Computed values

[rev-vdW-DF2] RuCl4(ads) → RuCl3(ads) + Cl(ads) on RuAl(100) (Al termination, Ru precoverage 22.3 nm⁻²), 1.07 nm² cell (remark: the layer has a lower arrangement that the search missed; the program warned about an electronic state; the layer rearranges into a lower form than its reference; the layer is metastable): stretched Ru-Cl bond length in the TS geometry (bond breaking) = 2.92 Å, rigid-slab imaginary frequency at the first-order saddle point, given as a positive number = 83 1/cm, net Bader charge of the adsorbate at the transition state = -1.33 e, ΔZPE‡ (forward) = -0.02 eV